DFT results

* BaSr2MgGe2O8 (P-3m1), constrained to the BaSr2MgSi2O8 lattice: DFT (PBE) mean NN distance 1.927 Å, avg. NN distance at the Ge site (4 neighbors) 1.758 Å
* Sn2GeSiO8 (I-4): SevenNet-0 (machine-learned potential) elastic constant C44 25.53 GPa, Poisson's ratio νH in the Hill approximation 0.389, polycrystalline longitudinal sound velocity 6.206 km s⁻¹, transverse wave speed cT in a polycrystalline solid 2.648 km s⁻¹, Debye temperature from elastic constants 407.3 K
* KHF2 (I4/mcm), ε_[100] = +1.5%, uniaxial: DFT-LDA lowest zone-center optical phonon frequency (negative if imaginary) 101.5 cm-1, mean electronic dielectric constant ε∞ 2.023, directionally averaged long-wavelength refractive index 1.423; vs experimental value: unstrained KHF2 (I4/mcm): refractive index = 1.342 (single crystal, at 589 nm, along c)
* PbMgS2 (P-6m2): rev-vdW-DF2 DOS within ~0.2 eV of EF 0.220 states/eV per atom
* K3NbO8 (I-42m), constrained to the Rb3NbO8 lattice: HSE06@PBE calculated electronic band gap 5.03 eV
* PbSi7C8 (P3m1): PET-MAD-S 1.6 (machine-learned potential) average volume per atom 11.3 Å³ per atom
* CdSn5O6 (Pm): rVV10 ΔEf -1.26 eV/atom
* δ-WN (P-6m2), biaxially strained by +1.6% in the (0001) plane: PBE+SOC calculated electronic band gap 0.00 eV
* SiGe (P3m1): MACE-MPA-0 (machine-learned potential) bulk modulus K 79 GPa
* TiGeS2Se2, 2D sheet, constrained to the SnGeS2Se2 lattice: DFT (PBE) work function Φ 6.24 eV
* TlCu2Br3 (Cmcm): DFT (PBEsol) (remark: doubtful) electron band mass 0.28 m0
* MnFeCo (I4mm), ε_[100] = -1%, uniaxial: DFT (PBEsol) average volume per atom 11.0 Å³ per atom